Relaxed structures from a DFT study of interstitial O near the interface of amorphous Al2O3 on amorphous InGa3Zn2O8

They can include metastable forms and reference structures, such as a clean host or a free molecule. Learned potentials proposed many of the starting structures, and made any amorphous part.

A periodic cell (Al104Ga60In20O317Zn40, charge -1, net moment 1 μB), relaxed in HSE06:
541
Lattice="11 11 0 -11 11 0 0 0 25.3497" pbc="T T T"
Ga -2.607 3.918 0.208
O -3.131 9.327 0.238
O 7.862 9.373 0.224
O 0.319 9.905 0.32
O 0.271 20.912 0.27
In 2.543 3.903 0.373
In 2.546 14.878 0.437
Ga -2.665 15.048 0.367
Zn -3.532 11.23 0.623
O 5.593 7.222 0.686
Zn 7.478 11.301 0.659
Zn -7.445 11.685 0.662
Zn 3.643 11.662 0.669
O -5.332 7.183 0.785
Ga -1.401 9.082 0.939
Ga 5.552 16.229 0.933
Ga -5.464 16.261 0.931
Ga -1.418 20.099 0.929
Ga 3.468 7.346 0.969
Ga 3.416 18.33 0.992
O -2.037 5.477 1.133
O 3.689 5.473 1.108
O 3.693 16.467 1.124
In -0.014 6.185 1.21
O 1.536 7.705 1.168
O -5.166 14.172 1.188
O 5.794 14.171 1.192
O -2.015 16.571 1.2
In 0.015 17.22 1.249
O 1.511 18.743 1.183
O -1.994 2.847 1.589
Zn -0.044 2.888 1.628
O 0.352 0.997 1.713
O -7.723 10.128 1.741
O -8.028 13.316 1.657
O 3.013 13.278 1.687
O -2.032 13.914 1.669
Zn -0.083 13.89 1.731
O 3.299 10.116 1.756
O 0.355 12.012 1.798
Zn 1.466 9.641 1.922
Zn -9.571 9.736 1.881
O 8.978 10.552 2.146
O -1.997 10.513 2.156
O -4.698 11.334 2.189
O 6.264 11.346 2.186
O 0.753 4.489 2.329
O -1.105 7.777 2.325
O 0.771 15.5 2.344
O -1.101 18.833 2.346
Ga -4.923 13.079 2.604
Ga 6.042 13.093 2.616
O -7.065 7.824 2.74
O -5.003 5.481 2.78
Zn -2.678 6.383 2.768
O 3.942 7.814 2.755
O -5.007 16.519 2.766
Zn -2.649 17.454 2.841
O -3.723 7.973 3.144
O 7.251 8.013 3.102
Ga 10.293 11.407 3.113
Ga -0.708 11.359 3.167
Zn -2.294 3.631 3.282
Ga -5.374 7.272 3.255
Ga 5.623 7.29 3.322
Ga -7.14 9.886 3.446
Ga -8.154 13.031 3.441
Zn -2.327 14.67 3.377
Ga 3.869 9.879 3.468
In -3.693 9.988 3.462
In 7.296 10.021 3.466
Ga 2.833 13.005 3.465
O 0.391 9.82 3.61
O 0.387 20.874 3.598
O -6.326 13.542 3.838
O 0.969 6.73 3.896
O 7.287 13.414 3.938
O 4.66 13.532 3.87
Zn -6.205 15.573 3.899
Zn 4.786 15.568 3.913
O 0.974 17.748 3.893
Ga -0.285 8.062 3.963
O -3.727 13.42 3.972
Ga -0.252 19.112 3.974
Ga 1.273 4.822 4.066
O -8.111 11.373 4.129
Ga 1.28 15.835 4.084
O 2.88 11.349 4.156
O -0.999 1.837 4.284
O -2.298 5.204 4.304
Zn 2.82 7.133 4.298
O -0.996 12.83 4.304
Zn 2.838 18.142 4.301
O -5.567 9.764 4.374
O 5.436 9.755 4.399
O -2.318 16.255 4.362
O 1.773 2.961 4.558
O 1.766 13.958 4.571
O 3.121 5.207 4.661
O 3.113 16.206 4.67
O -8.034 8.933 5.004
O 2.978 8.91 5.024
O -2.36 10.658 4.953
O 8.615 10.66 4.972
O -5.883 7.21 5.101
O 5.157 7.209 5.15
Zn 1.616 10.321 5.133
Zn -9.379 10.363 5.118
Ga -2.689 12.493 5.242
Ga 8.305 12.5 5.226
Ga -5.501 13.442 5.548
O -0.978 7.998 5.627
Ga 5.48 13.441 5.574
O 5.908 15.244 5.624
O -5.091 15.253 5.621
O -0.943 19.025 5.644
O 0.532 4.694 5.808
O 0.531 15.701 5.819
Zn -0.312 2.922 5.871
Ga -6.366 8.849 5.938
Zn -0.302 13.917 5.883
Ga 4.633 8.837 5.974
O -4.35 12.143 6.137
O 6.645 12.153 6.143
In -3.192 4.964 6.206
In -3.211 15.981 6.266
Zn 4.795 5.852 6.412
Zn 4.81 16.872 6.397
O -2.244 2.837 6.507
In 2.444 3.854 6.503
O -2.242 13.843 6.517
In 2.447 14.854 6.514
Zn -0.249 6.327 6.59
Zn -0.246 17.332 6.604
In -1.888 9.548 6.705
In 9.107 9.556 6.717
O 0.587 10.286 6.708
O -6.945 13.437 6.719
O 4.043 13.429 6.743
O 0.603 21.293 6.702
O -6.453 10.433 6.972
O 4.547 10.424 6.996
O -3.909 9.159 7.219
O 7.09 9.156 7.247
O 0.954 2.481 7.448
Ga -4.689 10.803 7.403
Ga 6.313 10.804 7.402
O -1.803 5.69 7.466
O 1.344 7.055 7.457
O 0.962 13.48 7.457
O -1.8 16.716 7.492
O 1.336 18.054 7.505
O -4.687 6.007 7.633
O 3.621 5.075 7.732
O -6.77 8.036 7.747
O 3.64 16.079 7.722
O -4.703 17.008 7.657
O 4.226 8.029 7.784
Ga 0.867 8.739 7.785
Zn -9.514 11.611 7.769
Zn 1.477 11.599 7.786
Ga 0.865 19.751 7.786
O -2.148 11.239 8.101
O 8.844 11.244 8.102
O -0.885 8.789 8.437
Ga -6.565 12.915 8.432
Ga 4.433 12.906 8.455
In -2.958 13.212 8.503
In 8.031 13.203 8.496
O -0.877 19.844 8.474
Ga -7.135 9.769 8.637
Zn 2.869 6.681 8.705
Ga 3.861 9.763 8.665
O -4.882 12.168 8.704
O 6.112 12.152 8.718
Zn 2.897 17.694 8.706
In -4.829 7.809 8.762
In 6.174 7.808 8.802
O -8.945 9.487 8.93
O 2.04 9.497 8.931
O -7.854 11.72 8.858
O 3.143 11.715 8.879
Ga 5.43 15.822 8.921
O -3.893 3.982 9.037
O -3.871 14.995 9.042
Ga -5.556 15.819 8.95
Ga 0.362 2.736 9.221
Zn -2.229 5.113 9.241
Ga 0.379 13.754 9.228
Zn -2.205 16.148 9.276
O -1.359 3.206 9.543
O -1.342 14.226 9.543
O -5.509 9.703 9.593
O 5.478 9.687 9.637
O -6.522 14.288 9.644
O 0.258 0.865 9.689
O 0.261 11.876 9.694
O 4.476 14.288 9.654
Ga 9.586 10.95 9.81
Ga -1.416 10.969 9.811
O 1.596 3.943 9.855
O -6.155 6.29 9.935
O -3.227 7.279 9.949
Ga -1.511 7.882 9.891
O 1.61 14.96 9.863
Ga -1.481 18.912 9.933
O 4.864 6.276 9.977
O -3.19 18.27 9.954
O -0.929 6.221 10.351
Zn -9.058 11.037 10.355
Zn 1.939 11.043 10.373
O -0.859 17.258 10.351
O 2.109 6.886 10.628
Zn 6.276 11.24 10.589
Zn -4.715 11.252 10.562
O -2.785 12.044 10.569
O 8.205 12.017 10.575
O 2.221 17.89 10.717
Ga 3.079 3.339 10.835
Ga 3.078 14.334 10.843
O -1.234 9.465 10.944
O -1.216 20.482 10.994
In 0.719 5.376 11.198
In 0.763 16.409 11.243
O -8.001 9.798 11.342
O 2.98 9.788 11.356
O -8.568 12.738 11.497
O 2.439 12.734 11.518
In -1.86 2.597 11.7
Zn -3.243 6.301 11.729
In -1.827 13.645 11.68
Ga 4.326 17.394 11.727
Ga 4.419 6.339 11.781
Zn -3.19 17.341 11.762
Ga 2.194 8.26 11.886
Ga 2.193 19.313 11.955
O -0.033 3.523 12.079
O -2.847 4.45 12.128
O 3.546 4.643 12.06
O -5.68 12.016 12.061
O 5.304 12.008 12.095
O -0.006 14.585 12.091
O -2.785 15.491 12.118
O 3.542 15.657 12.051
O -5.002 6.928 12.372
O 6.049 6.939 12.402
Zn -7.319 11.157 12.539
Zn 3.674 11.113 12.581
O -0.721 1.034 12.812
Ga 1.052 1.534 12.779
Ga -1.175 9.065 12.782
O -0.706 12.094 12.779
Ga 1.078 12.532 12.807
O -2.557 7.843 12.924
O 0.602 8.299 12.947
O -2.532 18.88 12.945
Ga -1.165 20.123 12.863
O 3.468 7.445 12.989
O 3.476 18.492 13.034
O 0.607 19.343 13.006
O 0.673 5.622 13.279
O 0.676 16.675 13.333
Ga 6.18 12.841 13.444
Ga -4.819 12.888 13.394
Ga -4.319 8.239 13.508
O 1.949 11.041 13.536
O -9.033 11.055 13.49
O -5.007 14.698 13.537
Ga 6.719 8.239 13.572
O -2.973 13.129 13.596
O 8.024 13.097 13.615
O 5.989 14.651 13.708
Al -3.192 4.096 13.826
O -4.464 10.027 13.778
O 6.521 10.031 13.81
Zn -6.881 15.103 13.809
Al -3.182 15.122 13.806
Zn 4.129 15.158 13.785
Al 0.149 4.053 13.863
Al 0.156 15.087 13.88
O 1.371 2.774 14.034
O 1.358 13.786 14.049
Al 0.714 7.045 14.24
O -1.287 10.038 14.332
Al 0.701 18.095 14.317
O 9.661 10.023 14.457
Ga -1.559 11.979 14.521
O -1.491 4.043 14.577
Ga 9.424 11.94 14.582
O -1.483 15.05 14.591
O -3.506 16.648 14.738
O -3.524 5.622 14.78
Al 3.732 7.489 14.838
Al -7.261 7.529 14.869
O 4.174 5.69 15.022
O 4.2 16.727 15.035
O -5.222 7.635 15.102
O 5.739 7.587 15.095
O -7.601 9.341 15.112
O 3.355 9.295 15.102
Al -8.983 10.489 15.127
O -5.505 12.356 15.091
O -0.692 7.286 15.238
Al 1.995 10.47 15.183
O 5.511 12.357 15.15
O 2.073 6.817 15.276
Al -4.528 10.853 15.3
O 2.092 17.841 15.315
O -0.694 18.3 15.333
Al 6.46 10.823 15.354
O 3.316 14.443 15.515
O 3.281 3.408 15.557
Al -5.128 5.812 15.64
Al -5.118 16.747 15.587
Al -2.24 6.504 15.713
Al -2.242 17.475 15.741
Al 1.478 2.511 15.819
O 0.812 4.308 15.812
Al -1.049 9.002 15.781
O -2.906 11.382 15.84
Al 1.494 13.533 15.825
O 0.851 15.318 15.838
O -0.469 1.93 15.851
Al 2.517 5.131 15.858
O 8.05 11.381 15.916
O -0.489 12.935 15.866
Al 2.54 16.146 15.861
Al -1.076 19.997 15.972
O 0.694 20.642 15.971
O -2.694 8.25 16.082
O 0.628 9.665 16.067
O -8.715 11.949 16.057
O 2.287 11.962 16.057
O -2.772 19.184 16.103
Al -6.251 13.614 16.217
Al 4.81 13.714 16.189
O -5.133 15.029 16.235
Al -1.169 3.588 16.364
Al -1.213 14.607 16.388
O -5.239 9.839 16.538
O 5.737 9.77 16.535
O 5.835 15.156 16.505
Al -4.374 8.248 16.727
Al 4.069 9.346 16.747
Al 6.554 8.155 16.764
Al -6.915 9.401 16.762
O -2.872 2.894 16.934
O -1.971 5.212 16.914
O -1.97 16.208 16.945
O 4.076 7.635 17.006
O -6.921 7.676 17.007
O -2.85 13.907 16.995
O -4.251 6.412 17.166
O -4.354 17.29 17.197
Al -3.629 4.444 17.361
Al -2.834 12.226 17.393
Al 7.999 12.233 17.468
Al -3.846 15.325 17.525
O 2.602 5.306 17.6
O 2.901 10.188 17.626
O 2.644 16.304 17.607
O -8.08 10.208 17.686
O -6.647 12.742 17.71
O 4.367 12.949 17.674
Al 1.163 20.658 17.702
O 1.587 2.603 17.754
Al 1.138 9.616 17.818
O 1.629 13.591 17.762
Al 2.742 12.019 17.922
Al -8.323 12.026 17.974
O -0.766 20.168 18.007
Al 2.892 17.994 18.124
O -0.625 3.517 18.172
Al 2.929 6.964 18.158
O -0.567 14.51 18.182
O 1.449 19 18.175
O 1.478 7.949 18.257
O -0.691 9.138 18.291
O 6.587 11.608 18.321
O -4.243 11.693 18.269
Al 1.262 4.346 18.384
Al 1.264 15.351 18.355
Al -0.048 1.847 18.534
O 6.873 8.492 18.484
O -4.079 8.586 18.451
O -10.137 11.233 18.482
O -1.502 11.822 18.463
O 9.393 11.883 18.473
Al 0.03 12.833 18.522
O -5.277 14.655 18.526
O 1.003 11.244 18.592
O 0.241 16.787 18.572
O 0.198 5.745 18.654
Al -3.683 6.878 18.926
Al -1.431 16.133 18.873
Al -0.163 18.499 18.895
Al -1.466 5.082 18.972
Al -0.175 7.462 19.014
Al -3.635 17.816 18.952
O -1.884 17.957 19.034
O -3.409 4.789 19.08
O -1.941 6.881 19.099
Al -5.398 12.882 19.067
O -3.263 15.892 19.141
Al 5.208 12.537 19.215
Al -4.594 10.16 19.3
Al 9.597 10.318 19.301
Al 6.467 10.046 19.412
Al -1.5 10.293 19.403
O 4.782 9.371 19.628
O -6.193 9.38 19.668
O 3.486 11.915 19.675
O 3.612 6.77 19.757
O -8.086 11.939 19.826
O 3.472 17.812 19.758
O -5.014 6.435 20.017
O 2.014 4.233 20.069
O 6.014 13.933 20.119
O 1.932 15.23 20.091
O 0.463 1.955 20.231
O 6.125 6.446 20.178
O 8.099 10.091 20.174
O -3.046 10.167 20.23
O 0.543 12.911 20.236
Al -9.777 11.219 20.384
O -5.447 11.617 20.403
O -4.507 13.88 20.378
Al 1.039 11.17 20.484
Al 6.207 15.72 20.499
Al -6.03 7.842 20.622
Al 5.024 7.837 20.605
O -8.777 9.685 20.599
O 2.135 9.741 20.595
Al -7.146 10.609 20.59
O 5.841 11.48 20.628
Al -4.616 15.687 20.563
O -1.054 15.814 20.621
O 0.261 18.612 20.627
O -1.147 4.716 20.694
O 0.26 7.499 20.73
Al 3.817 10.434 20.675
O -0.391 21.372 20.7
Al 3.099 5.464 20.81
O -0.531 10.402 20.833
Al 2.982 16.501 20.807
Al 1.423 2.993 21.221
Al 1.302 14.045 21.274
O 4.53 4.546 21.373
O 4.426 15.641 21.402
Al 0.047 17.017 21.424
Al 0.162 5.806 21.546
Al 1.801 8.153 21.546
O 6.344 8.693 21.537
Al 6.65 12.855 21.459
Al 1.842 19.175 21.507
O -4.643 8.45 21.619
Al -4.233 12.661 21.663
Al 7.745 9.606 21.843
O 1.94 6.256 21.894
O -7.325 8.054 21.907
O 3.69 8.242 21.855
Al -3.373 9.558 21.878
O 1.782 17.201 21.894
O -3.747 4.898 22.011
O 8.32 13.368 21.963
Al -2.068 4.206 22.128
O -2.52 13.339 22.099
Al -1.861 15.184 22.106
O -3.573 15.892 22.084
O -9.882 11.449 22.217
O 1.096 11.436 22.277
O -8.205 13.475 22.294
O 2.709 13.528 22.299
O 0.548 4.001 22.364
O 0.18 14.702 22.44
O -7.019 10.911 22.453
O 3.989 10.972 22.461
Al -0.231 21.211 22.497
Al -0.309 10.243 22.633
O -4.055 11.06 22.647
Al -6.728 14.373 22.668
Al 4.203 14.421 22.666
O -1.771 20.063 22.661
O -1.087 6.058 22.792
O -1.857 9.123 22.75
O 7.228 11.103 22.84
O 5.691 13.468 22.829
O -1.075 17.021 22.807
O -5.253 13.442 22.907
Al -8.427 11.829 23.012
Al 2.564 11.866 23.042
O 0.92 19.844 23.022
O 0.887 8.866 23.051
Al -4.33 5.764 23.446
O 5.147 6.427 23.376
Al 8.537 12.361 23.437
Al -4.279 16.788 23.428
Al -1.657 7.508 23.533
Al -6.701 7.86 23.499
Al 4.306 7.922 23.451
Al -5.605 10.757 23.512
Al 5.479 10.819 23.461
Al -1.639 18.503 23.535
O -5.913 6.342 23.572
Al -2.102 12.846 23.729
O 10.049 11.491 23.828
O -1.665 3.777 23.913
Al 0.102 3.983 24.027
O -3.321 7.101 24.032
O -0.876 11.579 23.999
O -3.309 18.158 24.017
O 5.47 9.163 24.1
O -1.664 14.658 24.131
Al 0.115 14.964 24.137
O -5.544 9.104 24.152
O -6.846 14.491 24.437
O 4.118 14.476 24.431
O 2.976 8.027 24.612
O 2.962 19.018 24.644
O -8.855 11.546 24.666
O 2.192 11.572 24.704
O -4.279 4.566 24.825
Al 1.143 8.414 24.782
O 7.602 12.917 24.847
Al -5.221 13.521 24.779
Al 5.783 13.596 24.753
Al 1.131 19.42 24.767
O -5.839 11.806 24.917
O 5.219 11.848 24.88
O -3.423 12.85 24.893
O -4.253 15.677 24.878
O 0.568 2.606 25.04
O 0.983 5.154 24.991
O -0.65 7.737 24.989
Al 6.653 8.213 25.029
O 1.004 16.177 25.003
O -0.646 18.724 24.988
Al -4.338 8.159 25.06
Al 0.434 0.761 25.178
O 0.643 13.628 25.167
Al 0.512 11.761 25.302
